* CaNi$_4$O$_8$ (space group R$\bar{3}$m), neutral O monovacancy (V$_{O}$), O-rich: r2SCAN defect formation enthalpy ΔH$_f$ 1.52 eV
* trirutile NiSb$_2$O$_6$, neutral O monovacancy (V$_{O}$), O-rich: r2SCAN defect formation enthalpy ΔH$_f$ 3.85 eV
* ZrGeTe$_3$ (space group Pnma), neutral Ge monovacancy (V$_{Ge}$), Ge-rich: r2SCAN+rVV10 defect formation enthalpy ΔH$_f$ 0.87 eV
* wolframite-type NiWO$_4$, neutral O monovacancy (V$_{O}$), O-rich: r2SCAN+U defect formation enthalpy ΔH$_f$ 5.33 eV